α-Al2O3, nearest-neighbor V_{O}–C_{O} pair, charge 0, C1 symmetry, local vibrational mode: the highest of 2 | r2SCAN meta-GGA (remark: its lab check passed, but had no case like this) | vibrational frequency in the harmonic approximation 1063 cm⁻¹ | harmonic frequency with ¹³C substituted for ¹²C at the defect C atom 1029 cm⁻¹
gas-phase reaction Sb(OEt)3 → SbH(OEt)2 + MeCHO | ωB97M(2)//PBE0-D3(BJ) (remark: not checked against measurements) | ΔH‡ (298 K), one step 184.2 kJ/mol
amorphous InGaZnO4 of low density (4.75 g/cm³), In atom (neighbours O at 2.06, 2.10 and 2.26 Å; nearest metal Zn at 2.76 Å; 2.35 Å from the defect) with the most spin in its sphere at an O vacancy holding one H (charge 0; as H on metal; the missing O was bonded to 2 In and 1 Zn; nearest metals Zn at 1.7 Å, In at 2.3 Å, In at 2.4 Å, Ga at 3.2 Å and Ga at 3.7 Å) | r2SCAN meta-GGA (remark: not checked against measurements; a learned potential made the glass; this method's Ga and In couplings were 30 to 70% too small in two measured radicals; the isotropic part lacks core polarization; this form is never the stable one in HSE06) | A_iso(¹¹⁵In) 4792 MHz | ¹¹⁵In HFCC (smallest-magnitude principal component) 4709 MHz | ¹¹⁵In HFCC (intermediate-magnitude principal component) 4719 MHz | A_max(¹¹⁵In) (hyperfine principal value of largest magnitude) 4948 MHz
TeZn, Al_{Zn} defect | G₀W₀@r2SCAN + r2SCAN+rVV10 relaxation energies (remark: spin-orbit coupling matters here, and is left out; a charge may not be stable; not converged with the cell's size; not checked against measurements) | (1+/1-) transition level above the valence band 2.42 eV
B6K (Pm-3m), r2SCAN structure | LAK + Boltzmann transport with a constant relaxation time (remark: the same calculation in r2SCAN missed its lab check on Hall coefficients for a constant mean free path) | ordinary RH at 295 K (low-field limit, negative if electron-like) 3.15 ×10⁻¹⁰ m³/C
adsorbed Rh monomer on the half-monolayer (2×1) phase of O on W(110) (O in threefold hollow sites) | transition-state theory on rev-vdW-DF2 with r2SCAN+rVV10's prefactor (remark: the same calculation in r2SCAN+rVV10 missed its lab check on barriers; the adatom is metastable, as it's lower once it enters or rearranges the surface; the prefactor is assumed, and may be tenfold off) | single-path hopping rate in the second most favourable direction at 25 °C 3.7e-15 s⁻¹ | single-path hopping rate in the second most favourable direction at 100 °C 9.3e-10 s⁻¹ | single-path hopping rate in the second most favourable direction at 250 °C 0.0013 s⁻¹ | single-path hopping rate in the second most favourable direction at 400 °C 3.4 s⁻¹
reaction RuO4* → RuO3* + O* on Al-terminated RuAl(100) precovered with 2.8 CH3 per nm², 1.07 nm² cell | harmonic transition-state theory on rev-vdW-DF2 (remark: this method missed its lab check on clean surfaces' barriers; the barrier may be too high, as the path starts above the reactants' lowest state; may be too fast, as any rise to the separated fragments isn't counted) | log10(sr) at 300 °C, with sr the reactive sticking coefficient without blocking by the layer 0.0
rutile (O2Ti), W_{Ti} defect, charge +1, spin 1/2, about D2h symmetry, nucleus: O with 3 Ti at 1.94 to 1.97 Å, 4.62 Å from the atom with the most spin, mean of 4 alike | r2SCAN on HSE06 geometries (remark: in a test radical the isotropic part was over 25% off the all-electron value) | a_iso(¹⁷O) 0.03 MHz | anisotropic part b of the ¹⁷O hyperfine interaction (A∥ = a_iso + 2b) -0.42 MHz
substitutional Ti on Al sites at the Σ5 (210)[001] STGB in L1₂ Al3Sc, 2.68 solute atoms per nm² | LDA + Landauer transport (remark: the same calculation in r2SCAN missed its lab check on pure metals' clean boundaries; what a magnetic solute adds depends strongly on the functional; the functionals differ on the solute's moment; may not be converged; its magnetic state is unsure) | added area-specific resistance vs. the undoped boundary 1.14 fΩ m² | specific resistance 2.62 fΩ m² | mean probability of electron backscattering at the interface 60.2 % | area-normalised Landauer conductance, G/A 0.2296 ×10¹⁵ S/m²
diamond (C), Pt_{C} defect, charge +1, 1 unpaired electron | HSE06 hybrid DFT (remark: rough, as its electronic state depends on the k-points) | d(Pt–C) for the 4 closest C atoms 1.85 angstrom
initially pristine α-quartz SiO2(0001) siloxane surface in which 2.8 oxygen atoms per nm² have each been exchanged for 2 Cl, reaction O(surface) + 2 HCl(g) → 2 Cl(surface) + H2O(g), 1.44 nm² cell | (RPA+rSE)@PBEsol//r2SCAN+rVV10 (remark: not checked against measurements; a rebuilt layer, which a real surface needn't reach) | mean reaction energy between zero coverage and this coverage 0.32 eV
gas-phase dissociative ionization e⁻ + SnH(OMe)3 → SnH(OMe)2 + OCH3⁺ (rearranged) + 2 e⁻ | ωB97M-V//ωB97X-D3(BJ) (remark: not checked against measurements) | thermochemical reaction threshold ΔE(0 K) 10.40 eV
Ce-doped t-HfO2 (P42/nmc, 6.25% Ce on cation sites), clamped to the polar phase's (001) plane at 0% biaxial strain, in its own lowest orientation, one quasi-random Hf30Ce2O64 cell | HSE06 on r2SCAN+rVV10 geometries (remark: not checked against measurements) | calculated bandgap energy (counting any defect levels) 4.23 eV
aqueous [Fe(C6H4O2)2(H2O)2]⁻, octahedral, sextet, ligand bound by 4 phenolic O; ligand, in any protonation state: catecholate | B3LYP-D4/C-PCM with 12 explicit outer waters | mean bond length from Fe to the ligand's phenolic O 2.018 Å | average Fe–OH₂ bond length 2.149 angstrom | number of H-bonds donated to outer-shell waters 4 | hydrogen-bond number NHB (donor: outer waters, acceptor: solute) 9
wurtzite GaN (P63mc), P on N's site, net spin 1 μB at charge +1 and 0 μB at charge 0 | DD-r2SCAN | (1+/0) donor level above the valence band 0.36 eV | (1+/0) donor level below the conduction band 3.33 eV
Si vacancy with added 2 H near the interface of Si3N4 on Si(001), 3.8 Å into the Si from interface 1 | r2SCAN meta-GGA (remark: one site in one model; one charge is only metastable; the same calculation in HSE06 missed its lab check) | thermodynamic charge-state transition energy (+2/+1) from the top of the silicon valence band -0.12 eV | thermodynamic charge-state transition energy (-1/-2) from the top of the silicon valence band 1.06 eV
AlN, Be–vacancy pair moving on the Al sublattice, path: the lowest for long-range travel within one plane, charge -4 | DFT (PBEsol) (remark: the pair may not be bound; a rival form or path lies close; not checked against measurements) | lowest principal value of the elastic dipole difference, saddle point minus orientation-averaged ground state (positive = expansive) -10.6 eV | ΔP2 (ΔP1 ≤ ΔP2 ≤ ΔP3), principal values of the saddle-point elastic dipole minus the orientation-averaged ground-state dipole, positive = expansive 4.3 eV | maximum eigenvalue of the elastic dipole difference P_saddle − ⟨Pgs⟩, with ⟨ ⟩ the average over orientations (positive = expansive) 4.9 eV
Ru monomer on a monolayer of Cu strained pseudomorphically to Co(0001) | RPBE (remark: the added element's arrangement is assumed) | adatom–Cu bond length (shortest) at the lowest-barrier diffusion transition state 2.46 angstrom | Δz from the clean surface's topmost atom, at the saddle point of the hop with the lowest activation energy 1.93 angstrom | Bader partial charge at the lowest-barrier hop's transition state 0.05 e | abs(ms) of the adatom from Hirshfeld partitioning, saddle point of the lowest-barrier hop 2.42 Bohr magnetons
Ga-Zn-O in the amorphous phase (Ga:Zn at. ratio 1:5), hydroxyl's O at interstitial H (charge -1; with two electrons trapped on metals) | LAK ΔSCF on r2SCAN geometries (remark: a learned potential made the glass; without the cell's charged background, about 0.2 eV higher per unit of positive charge; some sites may ionize in a larger cell; most sites include a lasting rearrangement of the glass; most sites are probably less stable than at charge +1) | O 1s BE shift vs. the defect-free film's O mean (average of 8 sites) 1.42 eV | minimum ΔEB(O 1s) over 8 sites, referenced to the mean for O in the defect-free film 0.53 eV | ΔBE(O 1s) relative to the O mean in the defect-free film (max of 8 sites) 2.09 eV
outward diffusion of C at the Al/Ni-terminated NiAl(110) surface, 1.4 C atoms/nm², from its most stable site up to 2.15 Å deep to that on the surface | rev-vdW-DF2 + harmonic transition-state theory (remark: not checked against measurements) | log10 k (k in s⁻¹) at 200 °C 12.4 | log10 k (k in s⁻¹) at 300 °C 12.5 | log10 k (k in s⁻¹) at 400 °C 12.6
In-Ga-O in the amorphous phase (In:Ga at. ratio 1:5), Ga atom (bonded to 5 O; to 4 O without the defect; 2.39 Å from the defect) at interstitial H (charge -1; as a hydroxyl; nearest metals Ga at 2.4 Å, Ga at 2.7 Å, In at 2.7 Å, Ga at 2.9 Å and Ga at 3.6 Å) | r2SCAN meta-GGA (remark: such values missed their lab check; a learned potential made the glass; metals trap two of the electrons, and in HSE06 such forms are almost never as stable as charge +1; includes a lasting rearrangement of the glass) | C_Q(⁷¹Ga) -8.1 MHz | quadrupolar asymmetry 0.13
single adsorbed Ru atom on Ru(0001) surface-alloyed with Zn to 25% of the top layer | DFT (PBEsol) (remark: not checked against measurements; the added element's arrangement is assumed) | hopping barrier along the easiest diffusion direction 1.384 eV
AlCu3 (Pmmn), Al lattice sites left vacant at random, 6.2 per 100 lattice sites, or 25% of the Al sites | DFT (PBEsol) | density ρ 7.56 g cm⁻³ | volumetric strain with respect to the ideal crystal with an equal number of sites (error bar of at least 0.5 percentage points) -2.8 %
As3≡Ga• dangling bond near the HfO2/GaAs(110) interface, 0.9 Å into the GaAs from interface 1, the upper (110) face of GaAs against HfO2 | HSE06 hybrid DFT (remark: one site in one model) | M_tot (spin) for charge state +1 0.00 Bohr magnetons | length of the shortest bond formed by the Ga atom, with As, charge state +1 2.412 angstrom | q_IAO(Ga), charge state +1 0.25 e